Simulation summary

Sr<sub>2</sub>TiRuO<sub>6</sub> (space group P4/mmm, no. 123)
functional: AM05
density of states within about 0.4 eV of the Fermi level: 0.374 states/eV per atom

FeB-type HfSi, neutral silicon interstitial, simulation box of 32 atoms
functional: r²SCAN
density of states within about 0.4 eV of the Fermi level: 0.311 states/eV per atom

TiSSe (space group P3m1, no. 156), substitutional chlorine on the selenium site, 1 in every 9 substituted
functional: r²SCAN
remark: doubtful
density of states within about 0.4 eV of the Fermi level: 0.261 states/eV per atom

Ni<sub>5</sub>Te<sub>8</sub> (space group P-3m1, no. 164), substitutional iodine on the tellurium site (3-fold site), doped with 6.25% iodine
functional: GGA-PBE
density of states within about 0.4 eV of the Fermi level: 0.625 states/eV per atom

HfNb<sub>3</sub>C<sub>2</sub>N<sub>2</sub> (space group P-6m2, no. 187)
functional: GGA-PBE
density of states within about 0.4 eV of the Fermi level: 0.369 states/eV per atom

EuCo<sub>2</sub>Al<sub>9</sub> (space group P6/mmm, no. 191), neutral cobalt vacancy, simulation box of 24 atoms
functional: GGA-PBE
remark: doubtful
density of states within about 0.4 eV of the Fermi level: 0.594 states/eV per atom
spin polarisation near the Fermi level: 46.82 %

Si<sub>4</sub>Sn<sub>3</sub>Ge (space group Pm-3m, no. 221)
functional: GGA-PBE
density of states within about 0.4 eV of the Fermi level: 0.609 states/eV per atom
highest zone-centre vibration of the computed cell: 243.5 cm⁻¹

Ni<sub>2</sub>MnIn (space group Fm-3m, no. 225), neutral manganese vacancy, simulation box of 32 atoms
functional: GGA-PBEsol
density of states within about 0.4 eV of the Fermi level: 0.688 states/eV per atom
spin polarisation near the Fermi level: -30.07 %
net spin moment of the cell: 29.76 μB
largest spin moment on one atom: 3.415 μB

Lu<sub>2</sub>Pd<sub>2</sub>In (space group P4/mbm, no. 127), substitutional copper on the palladium site, doped with 12.5% copper
functional: GGA-PBEsol
density of states within about 0.4 eV of the Fermi level: 0.582 states/eV per atom

TaWSe<sub>4</sub> (space group P-6m2, no. 187), neutral tantalum vacancy, simulation box of 24 atoms
functional: GGA-PBE
density of states within about 0.4 eV of the Fermi level: 0.278 states/eV per atom

TaWSSe<sub>3</sub> (space group P3m1, no. 156), substitutional bismuth on the tantalum site, 1 in every 4 substituted
functional: DFT-LDA
density of states within about 0.4 eV of the Fermi level: 0.237 states/eV per atom

Hf2Zr3NbN6 (space group P3m1), W substituting for Nb, 1 in 4
functional: r²SCAN
density of states within about 0.4 eV of the Fermi level: 0.273 states/eV per atom